DFT results

interstitial H near the interface of Al2SiO5 on GaN(0001), 3.9 Å into the GaN from interface 1, the Ga face, (0001), of GaN against Al2SiO5, bonded to 1 N at charge +1, bonded to 3 Ga at charge -1 | TASK (remark: one site in one model; the H stays a proton, with its electrons on the stack's own atoms; its depth differs with its charge; the same calculation in HSE06 missed its lab check) | effective correlation energy U_eff at charge state 0: -1.66 eV
near-interface H interstitial in the nitrided SiO2/4H-SiC(11-20) stack, 4.9 Å into the amorphous SiO2 from interface 2, bonded to 1 O at charge +1, bonded to 1 Si at charge -1 | DFT (r2SCAN) (remark: one site in one model; its depth differs with its charge; the same calculation in HSE06 missed its lab check) | effective correlation energy U_eff at charge state 0: -0.91 eV
near-interfacial In_i defect in an a-Al2O3/a-InGa3Zn2O8 stack, 1.7 Å into the amorphous InGa3Zn2O8 from interface 1, bonded to 5 O at charge +3, bonded to 3 O + 1 Zn at charge +1 | TASK (remark: one site in one model; includes a wider rearrangement of the stack; not converged with the cell's size; the same calculation in HSE06 missed its lab check) | effective correlation energy U_eff at charge state +2: -1.76 eV
interstitial H near the Si(111)/SiO2 interface, 0.8 Å into the amorphous SiO2 from interface 2, bonded to 1 O at charge +1, bonded to 1 Si at charge -1 | TASK (remark: one site in one model; its rebonding leaves an atom further out short of a bond; the same calculation in HSE06 missed its lab check) | effective correlation energy U_eff at charge state 0: 0.26 eV
Ga on As's site near the interface of Al2O3 on In0.5Ga0.5As(110), 0.7 Å into the In0.5Ga0.5As from interface 1, the upper (110) face of In0.5Ga0.5As against Al2O3, at a site bonded to 1 Al + 2 Ga + 1 In | hybrid DFT (HSE06) (remark: one site in one model; includes a wider rearrangement of the stack; this method missed its lab check) | effective correlation energy U_eff at charge state +1: 0.08 eV
nitrogen vacancy (V_N) in the vicinity of the Al2O3/Al0.25Ga0.75N(0001) interface, 3.5 Å into the Al0.25Ga0.75N from interface 2, the N face, (000-1), of Al0.25Ga0.75N against Al2O3, at a site bonded to 4 Ga | DFT (r2SCAN) (remark: one site in one model; the same calculation in HSE06 missed its lab check) | effective correlation energy U_eff at charge state +1: 2.34 eV | effective correlation energy U_eff at charge state 0: 0.06 eV
interstitial hydrogen close to the interface of o-HfO2(100) with amorphous Al2O3, 1.5 Å into the orthorhombic HfO2 from interface 1, bonded to 1 Hf + 1 O at charge +1, bonded to 2 Hf at charge -1 | TASK (remark: one site in one model; the H stays a proton, with its electrons on the stack's own atoms; the same calculation in HSE06 missed its lab check) | effective correlation energy U_eff at charge state 0: -3.31 eV
O interstitial near the amorphous Al2O3/bixbyite In2O3(001) interface, 2.7 Å into the amorphous Al2O3 from interface 2, bonded to 1 Al + 1 In + 1 O at charge +2, bonded to 2 Al + 2 In at charge -2 | hybrid DFT (HSE06) (remark: one site in one model; not converged with the cell's size; its depth differs with its charge; this method missed its lab check) | effective correlation energy U_eff at charge state +1: -0.58 eV
interstitial H near the interface of pseudomorphic Al0.5Ga0.5N on GaN(0001), 2.7 Å into the GaN from interface 1, the Ga face, (0001), of GaN against Al0.5Ga0.5N, bonded to 1 N at charge +1, bonded to 3 Ga at charge -1 | DFT (r2SCAN) (remark: one site in one model; its depth differs with its charge; the same calculation in HSE06 missed its lab check) | effective correlation energy U_eff at charge state 0: -1.58 eV
interstitial H near the interface of HfO2 on Si(001), 7.9 Å into the Si from interface 2, the lower (001) face of Si against HfO2, bonded to 2 Si at charge +1, bonded to 1 Si at charge -1 | DFT (r2SCAN) (remark: one site in one model; its depth differs with its charge; the same calculation in HSE06 missed its lab check) | effective correlation energy U_eff at charge state 0: 0.04 eV
O interstitial near the Al2O3/4H-SiC(0001) interface, 5.2 Å into the amorphous Al2O3 from interface 2, the C face, (000-1), of 4H-SiC against Al2O3, bonded to 2 Al at charge 0, bonded to 3 Al at charge -2 | TASK (remark: one site in one model; the defect moves or rebonds away from this site; its depth differs with its charge; the same calculation in HSE06 missed its lab check) | effective correlation energy U_eff at charge state -1: -0.38 eV
Hf on Si's site near the interface of monoclinic HfO2(001) on amorphous SiO2, 1.6 Å into the amorphous SiO2 from interface 2, at a site bonded to 4 O | hybrid DFT (HSE06) (remark: one site in one model; includes a wider rearrangement of the stack; its depth differs with its charge; this method missed its lab check) | effective correlation energy U_eff at charge state 0: 5.98 eV
near-interfacial O_i defect in an a-Al2O3/a-In3GaZn2O8 stack, 2.7 Å into the amorphous In3GaZn2O8 from interface 1, bonded to 1 In + 1 O + 1 Zn at charge +1, bonded to 2 Ga + 1 In at charge -2 | TASK (remark: one site in one model; the defect moves or rebonds away from this site; not converged with the cell's size; the same calculation in HSE06 missed its lab check) | effective correlation energy U_eff at charge state -1: -0.81 eV
Ga replacing As near the interface between pseudomorphic In0.5Ga0.5As and the InP(001) substrate, 9.6 Å into the In0.5Ga0.5As from interface 2, at a site bonded to 2 Ga + 2 In | HISS (remark: one site in one model; the same calculation in HSE06 missed its lab check) | effective correlation energy U_eff at charge state -1: 0.37 eV
As vacancy near the heterointerface of Al0.25Ga0.75As grown pseudomorphically on GaAs(001), 0.7 Å into the GaAs from interface 1, at a site bonded to 4 Ga | hybrid DFT (HSE06) (remark: one site in one model; this method missed its lab check) | effective correlation energy U_eff at charge state +2: -0.32 eV | effective correlation energy U_eff at charge state +1: 0.99 eV | effective correlation energy U_eff at charge state 0: -0.16 eV
vacant O site near the junction of GeO2 with the (110) surface of Ge, 4.4 Å into the amorphous GeO2 from interface 1, at a site bonded to 2 Ge | TASK (remark: one site in one model; the same calculation in HSE06 missed its lab check) | effective correlation energy U_eff at charge state +1: -0.99 eV